DFT results

Q: What does HSE12 give for Au2Cu3 (R-3m)?
A: The average DOS within approximately ±0.2 eV of the Fermi level is 0.227 states/eV per atom.

Task: estimate the HSE06 hybrid DFT result for the (10-10) face of hexagonal Cu6La2Sr (P6/mmm, No. 191) (12.8 Å thick layer).
Answer: average DOS within approximately ±0.2 eV of the Fermi level 0.627 states/eV per atom

Q: What does SCAN+rVV10 give for the (11-20) face of trigonal In3Pd2 (P-3m1, No. 164) (4.5 Å thick layer) (remark: doubtful)?
A: The average DOS within approximately ±0.2 eV of the Fermi level is 0.428 states/eV per atom.

Task: estimate the r²SCAN+rVV10 result for α-Sn (Fd-3m).
Answer: average DOS within approximately ±0.2 eV of the Fermi level 0.033 states/eV per atom

Task: estimate the DFT-LDA result for a 2D slab of alpha-ruthenium triiodide (R-3, No. 148) (N = 5 layers).
Answer: average DOS within approximately ±0.2 eV of the Fermi level 1.132 states/eV per atom

Task: estimate the HSEsol result for the (11-20) surface of La2Sc3 (R-3m) (5.1 Å film).
Answer: average DOS within approximately ±0.2 eV of the Fermi level 1.136 states/eV per atom

Q: What does WC give for the (001) face of tetragonal In4Rh (P4/mmm, No. 123) (17.9 Å thick layer)?
A: The average DOS within approximately ±0.2 eV of the Fermi level is 0.505 states/eV per atom.

Q: What does DFT (PBEsol) give for the (110) face of cubic AgPtScZn (F-43m, No. 216) (6.8 Å thick layer)?
A: The average DOS within approximately ±0.2 eV of the Fermi level is 0.628 states/eV per atom.

Q: What does mBEEF give for the (100) face of tetragonal MnPt2Zr (I4/mmm, No. 139) (12.0 Å thick layer)?
A: The average DOS within approximately ±0.2 eV of the Fermi level is 0.612 states/eV per atom, the spin polarization near EF is -22.53 % and the largest single-site spin moment (m_max) is 4.402 μB.

Q: What does DFT (PBEsol) give for the (100) face of orthorhombic AlMn5 (Cmmm, No. 65) (3.9 Å thick layer) (remark: doubtful)?
A: The average DOS within approximately ±0.2 eV of the Fermi level is 1.112 states/eV per atom, the spin polarization near EF is -0.77 % and the largest single-site spin moment (m_max) is 2.132 μB.

Q: What does SOGGA give for a thin (11-20)-oriented layer of C4Ti2VW (approx. thickness 8 Å, Hf instead of the outermost Ti)?
A: The average DOS within approximately ±0.2 eV of the Fermi level is 0.370 states/eV per atom.

Q: What does DFT (PBEsol) give for the (11-20) face of hexagonal AsC2PTi4 (P-6m2, No. 187) (7.8 Å thick layer)?
A: The average DOS within approximately ±0.2 eV of the Fermi level is 0.406 states/eV per atom.

Task: estimate the HSE06 hybrid DFT result for the (11-20) face of trigonal C4NbSiTi2 (P3m1, No. 156) (4.9 Å thick layer).
Answer: average DOS within approximately ±0.2 eV of the Fermi level 0.173 states/eV per atom

Q: What does optB86b-vdW give for monoclinic Ag2Ba2Ca3 (C2/m, No. 12)?
A: The average DOS within approximately ±0.2 eV of the Fermi level is 0.914 states/eV per atom.

Q: What does DFT (PBEsol) give for tetragonal CoIr2Mn (I-4m2, No. 119)?
A: The average DOS within approximately ±0.2 eV of the Fermi level is 1.015 states/eV per atom, the Fermi velocity averaged over the Fermi surface is 3.348 10⁵ m/s, the spin polarization near EF is 24.72 % and the largest single-site spin moment (m_max) is 2.199 μB.

Q: What does r²SCAN+SOC give for the (10-10) face of hexagonal Ga3PdRh2Sc3 (P-62m, No. 189) (6.2 Å thick layer) (remark: doubtful)?
A: The average DOS within approximately ±0.2 eV of the Fermi level is 0.649 states/eV per atom.